crystal  space group  case  theory  work function [eV]
Al$_{3}$Co$_{2}$La$_{3}$  Cmcm  (010) slab  r²SCAN  2.36